Calculated properties

missing O atom with F added, near the boundary of amorphous Al2O3 on amorphous InGaZn4O7, 1.0 Å from interface 1 on the amorphous InGaZn4O7 side by HISS (remark: one site in one model; a lower structure may be missing; not checked against measurements) -> binding energy (positive if bound) relative to a free F atom (Fermi level at the VBM of amorphous InGaZn4O7) 2.68 eV, binding energy (positive if bound) relative to a free F atom (Fermi level at mid-gap of amorphous InGaZn4O7) 4.38 eV
missing O atom with F added, near the boundary of amorphous SiO2 on amorphous InGaZnO4, 2.2 Å from interface 2 on the amorphous InGaZnO4 side by HSE06 (remark: one site in one model; the defect moves or rebonds away from this site; an unsure charge correction; a lower structure may be missing; not checked against measurements) -> binding energy (positive if bound) relative to a free F atom (Fermi level at the VBM of amorphous InGaZnO4) 2.06 eV, binding energy (positive if bound) relative to a free F atom (Fermi level at mid-gap of amorphous InGaZnO4) 3.37 eV, binding energy (positive if bound) relative to a free F atom (Fermi level at the CBM of amorphous InGaZnO4) 4.69 eV
Ga-site Sn with added F close to the a-Al2O3/a-InGaZnO4 interface, 0.6 Å from interface 1 on the amorphous InGaZnO4 side by r2SCAN (remark: one site in one model; not checked against measurements) -> binding energy (positive if bound) relative to a free F atom (Fermi level at the VBM of amorphous InGaZnO4) 1.25 eV, binding energy (positive if bound) relative to a free F atom (Fermi level at mid-gap of amorphous InGaZnO4) 2.01 eV, binding energy (positive if bound) relative to a free F atom (Fermi level at the CBM of amorphous InGaZnO4) 2.76 eV
Si dangling bond (backed by three Si) with added F near the interface of nitrided SiO2 on Si(001), 1.4 Å deep in Si, measured from interface 1 by r2SCAN (remark: one site in one model; the site was built around H, so may be tight; a lower structure may be missing; not checked against measurements) -> binding energy (positive if bound) relative to a free F atom (charge 0 before and after) 5.73 eV, binding energy (positive if bound) relative to a free F atom (Fermi level at the VBM of Si) 5.73 eV, binding energy (positive if bound) relative to a free F atom (Fermi level at mid-gap of Si) 5.73 eV, binding energy (positive if bound) relative to a free F atom (Fermi level at the CBM of Si) 5.53 eV
Ga dangling bond (backed by three N) with added F near the interface of Al2SiO5 on GaN(0001), Ga-face GaN(0001)/Al2SiO5, interface no. 1, 0.8 Å on the GaN side by HSE06 (remark: one site in one model; the site was built around H, so may be tight; a lower structure may be missing; the passivant also bonds to other atoms; not checked against measurements) -> binding energy (positive if bound) relative to a free F atom (charge 0 before and after) 5.34 eV, binding energy (positive if bound) relative to a free F atom (Fermi level at the VBM of GaN) 2.42 eV, binding energy (positive if bound) relative to a free F atom (Fermi level at mid-gap of GaN) 4.03 eV, binding energy (positive if bound) relative to a free F atom (Fermi level at the CBM of GaN) 5.34 eV
missing O atom with F added, near the boundary of amorphous HfO2 on amorphous In3GaZn2O8, 0.0 Å from interface 2 on the amorphous HfO2 side by r2SCAN (remark: one site in one model; includes a wider rearrangement of the stack; a lower structure may be missing; not checked against measurements) -> binding energy (positive if bound) relative to a free F atom (Fermi level at the VBM of amorphous In3GaZn2O8) 3.83 eV, binding energy (positive if bound) relative to a free F atom (Fermi level at mid-gap of amorphous In3GaZn2O8) 4.42 eV, binding energy (positive if bound) relative to a free F atom (Fermi level at the CBM of amorphous In3GaZn2O8) 5.01 eV
missing O atom with F added, near the boundary of amorphous HfO2 on amorphous InGa3Zn2O8, 5.8 Å from interface 1 on the amorphous HfO2 side by HISS (remark: one site in one model; a lower structure may be missing; not checked against measurements) -> binding energy (positive if bound) relative to a free F atom (Fermi level at the VBM of amorphous InGa3Zn2O8) 1.86 eV, binding energy (positive if bound) relative to a free F atom (Fermi level at mid-gap of amorphous InGa3Zn2O8) 3.76 eV, binding energy (positive if bound) relative to a free F atom (Fermi level at the CBM of amorphous InGa3Zn2O8) 5.67 eV
O vacancy with added F near the interface of La-doped HfO2/SiO2 on Si(001), 0.2 Å into the amorphous HfO2 from interface 2, the first interface of SiO2 with HfO2 by HSE06 (remark: one site in one model; includes a wider rearrangement of the stack; a lower structure may be missing; not checked against measurements) -> binding energy (positive if bound) relative to a free F atom (Fermi level at the VBM of Si) 3.96 eV, binding energy (positive if bound) relative to a free F atom (Fermi level at mid-gap of Si) 4.52 eV, binding energy (positive if bound) relative to a free F atom (Fermi level at the CBM of Si) 5.09 eV
C dangling bond with three Si neighbors and an added F atom near the polar 4H-SiC/SiO2 interface in model 3, 0.9 Å deep in 4H-SiC, interface 2, C-face (000-1) 4H-SiC/SiO2 by HISS (remark: one site in one model; the site was built around H, so may be tight; a lower structure may be missing; not checked against measurements) -> binding energy (positive if bound) relative to a free F atom (charge 0 before and after) 4.00 eV, binding energy (positive if bound) relative to a free F atom (Fermi level at the VBM of 4H-SiC) 4.00 eV, binding energy (positive if bound) relative to a free F atom (Fermi level at mid-gap of 4H-SiC) 4.00 eV, binding energy (positive if bound) relative to a free F atom (Fermi level at the CBM of 4H-SiC) 2.57 eV
missing O atom with F added, near the boundary of amorphous Al2O3 on amorphous In3GaZn2O8, 0.4 Å from interface 1 on the amorphous Al2O3 side by HSE06 (remark: one site in one model; a lower structure may be missing; not checked against measurements) -> binding energy (positive if bound) relative to a free F atom (Fermi level at the VBM of amorphous In3GaZn2O8) 2.34 eV, binding energy (positive if bound) relative to a free F atom (Fermi level at mid-gap of amorphous In3GaZn2O8) 3.47 eV, binding energy (positive if bound) relative to a free F atom (Fermi level at the CBM of amorphous In3GaZn2O8) 4.60 eV
trivalent silicon defect (bonded to two Si and one O) capped with F near the (001) Si/HfO2 interface, 0.6 Å inside the Si from interface 2, where its bottom (001) surface meets HfO2 by r2SCAN (remark: one site in one model; the site was built around H, so may be tight; a lower structure may be missing; not checked against measurements) -> binding energy (positive if bound) relative to a free F atom (charge 0 before and after) 6.32 eV, binding energy (positive if bound) relative to a free F atom (Fermi level at the VBM of Si) 6.32 eV, binding energy (positive if bound) relative to a free F atom (Fermi level at mid-gap of Si) 6.32 eV, binding energy (positive if bound) relative to a free F atom (Fermi level at the CBM of Si) 6.31 eV
O vacancy with added F near the interface of amorphous Al2O3 on β-Ga2O3(-201), 1.1 Å from interface 1 on the amorphous Al2O3 side by HISS (remark: one site in one model; a lower structure may be missing; not checked against measurements) -> binding energy (positive if bound) relative to a free F atom (Fermi level at the VBM of β-Ga2O3) 2.89 eV, binding energy (positive if bound) relative to a free F atom (Fermi level at mid-gap of β-Ga2O3) 5.56 eV
Ga dangling bond (backed by three N) with added F near the interface of Al2O3 on Al0.25Ga0.75N(0001), Ga-face Al0.25Ga0.75N(0001)/Al2O3, interface no. 1, 0.8 Å on the Al0.25Ga0.75N side by HSE06 (remark: one site in one model; the site was built around H, so may be tight; a lower structure may be missing; the passivant also bonds to other atoms; not checked against measurements) -> binding energy (positive if bound) relative to a free F atom (charge 0 before and after) 5.46 eV, binding energy (positive if bound) relative to a free F atom (Fermi level at the VBM of Al0.25Ga0.75N) 2.46 eV, binding energy (positive if bound) relative to a free F atom (Fermi level at mid-gap of Al0.25Ga0.75N) 4.32 eV, binding energy (positive if bound) relative to a free F atom (Fermi level at the CBM of Al0.25Ga0.75N) 5.16 eV
O vacancy with added F near the interface of orthorhombic Hf0.5Zr0.5O2(100) on amorphous SiO2, at a depth of 0.7 Å in orthorhombic Hf0.5Zr0.5O2, measured from interface 1 by r2SCAN (remark: one site in one model; not checked against measurements) -> binding energy (positive if bound) relative to a free F atom (charge +1 before and after) 7.08 eV, binding energy (positive if bound) relative to a free F atom (Fermi level at the VBM of orthorhombic Hf0.5Zr0.5O2) 3.51 eV, binding energy (positive if bound) relative to a free F atom (Fermi level at mid-gap of orthorhombic Hf0.5Zr0.5O2) 5.73 eV, binding energy (positive if bound) relative to a free F atom (Fermi level at the CBM of orthorhombic Hf0.5Zr0.5O2) 6.74 eV
N vacancy with added F near the interface of pseudomorphic Al0.25Ga0.75N on GaN(0001), Ga-face GaN(0001)/Al0.25Ga0.75N, interface no. 1, 1.6 Å on the GaN side by HSE06 (remark: one site in one model; not checked against measurements) -> binding energy (positive if bound) relative to a free F atom (charge +2 before and after) 6.21 eV, binding energy (positive if bound) relative to a free F atom (charge +1 before and after) 3.71 eV, binding energy (positive if bound) relative to a free F atom (charge 0 before and after) 4.34 eV, binding energy (positive if bound) relative to a free F atom (Fermi level at the VBM of GaN) 5.71 eV, binding energy (positive if bound) relative to a free F atom (Fermi level at mid-gap of GaN) 5.01 eV, binding energy (positive if bound) relative to a free F atom (Fermi level at the CBM of GaN) 4.28 eV
As dangling bond (backed by one Al, one Ga and one In) with added F near the interface of Al2O3 on As-terminated In0.5Ga0.5As(001), in the In0.5Ga0.5As, 1.1 Å away from interface 1 with Al2O3, top (001) face, arsenic termination by HISS (remark: one site in one model; the site was built around H, so may be tight; a lower structure may be missing; the passivant doesn't stay bonded at the defect; the defect moves or rebonds away from this site; not checked against measurements) -> binding energy (positive if bound) relative to a free F atom (charge 0 before and after) 5.49 eV, binding energy (positive if bound) relative to a free F atom (charge -1 before and after) 5.35 eV, binding energy (positive if bound) relative to a free F atom (Fermi level at the VBM of In0.5Ga0.5As) 4.81 eV, binding energy (positive if bound) relative to a free F atom (Fermi level at mid-gap of In0.5Ga0.5As) 5.23 eV, binding energy (positive if bound) relative to a free F atom (Fermi level at the CBM of In0.5Ga0.5As) 5.42 eV